{"formula": "Ir₄CoAl₅", "sg": "P4/mmm, No. 123", "xc": "HSE", "magnetic moment [μB/atom]": 0.09}
{"formula": "RhNi₄(100) surface", "sg": "I4/m, No. 87", "case": "8.4 Å slab", "xc": "r2SCAN+rVV10", "magnetic moment [μB/atom]": 0.85}
{"formula": "Sr2CuCrO3S", "sg": "P4/nmm", "case": "(100) surface, 9.7 Å film", "xc": "sX-LDA", "magnetic moment [μB/atom]": 0.38}
{"formula": "BaMoWO6", "sg": "P312", "xc": "GGA-PBEsol", "magnetic moment [μB/atom]": 0.22}
{"formula": "Ca₃Co₄Ga₂(010) surface", "sg": "C2/m, No. 12", "case": "6.1 Å slab", "xc": "HSE", "magnetic moment [μB/atom]": 0.67}
{"formula": "VFe2Pd4Pt2", "sg": "C2/m", "xc": "GGA-PBEsol", "remark": "doubtful", "magnetic moment [μB/atom]": 0.61}
{"formula": "Cu₂MoCl₆", "sg": "R3, No. 146", "xc": "vdW-DF2", "magnetic moment [μB/atom]": 0.22}
{"formula": "CeY₃S₆(010) surface", "sg": "P2₁/m, No. 11", "case": "3.9 Å slab", "xc": "HSE", "magnetic moment [μB/atom]": 0.10}
{"formula": "VO₂", "sg": "Cmcm, No. 63", "xc": "r2SCAN-L", "magnetic moment [μB/atom]": 0.33}
{"formula": "ScCoPtGa", "sg": "F-43m", "case": "(110) surface, 6.5 Å film", "xc": "r²SCAN", "magnetic moment [μB/atom]": 0.26}
{"formula": "HfTiVSe₆", "sg": "Cm, No. 8", "case": "sheet, 2 monolayers", "xc": "r2SCAN+D3(BJ)", "magnetic moment [μB/atom]": 0.14}
{"formula": "Cr₂Ga₂SeS₅", "sg": "Cm, No. 8", "xc": "HSE", "magnetic moment [μB/atom]": 0.60}
{"formula": "Fe5As", "sg": "Cmmm", "case": "(010) surface, 17.8 Å film", "xc": "DFT-LDA", "magnetic moment [μB/atom]": 1.70}
{"formula": "CoCu2Al3", "sg": "P3m1", "case": "(11-20) surface, 6.8 Å film", "xc": "r²SCAN", "magnetic moment [μB/atom]": 0.24}
{"formula": "MnPd₂In(110) surface", "sg": "Fm3̄m, No. 225", "case": "8.9 Å slab", "xc": "GGA-PBEsol", "magnetic moment [μB/atom]": 1.10}
{"formula": "ZrFeNi₃Pd", "sg": "R3m, No. 160", "xc": "r²SCAN", "magnetic moment [μB/atom]": 0.67}
{"formula": "WMoVSe₆", "sg": "Cm, No. 8", "case": "sheet, 2 monolayers", "xc": "DFT-LDA", "magnetic moment [μB/atom]": 0.05}
{"formula": "ScCoH₃(100) surface", "sg": "Cmcm, No. 63", "case": "5.2 Å slab", "xc": "GGA-PBEsol", "magnetic moment [μB/atom]": 0.10}
{"formula": "ScFe4P2", "sg": "P42/mnm", "case": "(100) surface, 10.2 Å film", "xc": "DFT-LDA", "magnetic moment [μB/atom]": 0.44}
{"formula": "CeSF(001) surface", "sg": "P4/nmm, No. 129", "case": "13.8 Å slab", "xc": "PBEsol+SOC", "magnetic moment [μB/atom]": 0.29}
{"formula": "VNi8", "sg": "I4/mmm", "case": "(101) surface, 9.4 Å film", "xc": "GGA-PBEsol", "magnetic moment [μB/atom]": 0.17}
{"formula": "CrW₅Pt₂", "sg": "P4̄m2, No. 115", "xc": "GGA-PBEsol", "magnetic moment [μB/atom]": 0.10}
{"formula": "TiMnIrGe", "sg": "F-43m", "case": "(110) surface, 6.3 Å film", "xc": "r²SCAN", "remark": "doubtful", "magnetic moment [μB/atom]": 0.76}
{"formula": "GdTe₂", "sg": "P4/nmm, No. 129", "xc": "GGA-PBEsol", "magnetic moment [μB/atom]": 2.31}
{"formula": "Ir2CoZn", "case": "(100) film, about 9 Å thick, with Fe for the outermost Co", "xc": "GGA-PBEsol", "remark": "doubtful", "magnetic moment [μB/atom]": 0.31}
{"formula": "Fe₅Pt₂Ni₅", "sg": "C2/m, No. 12", "xc": "BEEF-vdW", "magnetic moment [μB/atom]": 1.44}
{"formula": "LaFeSnN", "sg": "P4/nmm, No. 129", "xc": "r²SCAN", "magnetic moment [μB/atom]": 0.59}
{"formula": "La2CrAl3", "sg": "P63/mmc", "case": "(10-10) surface, 4.9 Å film", "xc": "HSE", "magnetic moment [μB/atom]": 0.50}
{"formula": "D019 Co₃Pt(0001) surface", "case": "6.1 Å slab", "xc": "GGA-PBEsol", "magnetic moment [μB/atom]": 1.48}
{"formula": "Ir₂Co₃NiAl₂", "sg": "Pmmm, No. 47", "xc": "HSE", "magnetic moment [μB/atom]": 0.86}
{"formula": "LaCoBC(100) surface", "sg": "P4/nmm, No. 129", "case": "9.3 Å slab", "xc": "HISS", "remark": "doubtful: the cells may be in different spin or electronic states, so their differences needn't come from the stated change", "magnetic moment [μB/atom]": 0.36}
{"formula": "Mn₂FePtNi₂(110) surface", "sg": "P4mm, No. 99", "case": "7.7 Å slab", "xc": "GGA-PBEsol", "magnetic moment [μB/atom]": 2.01}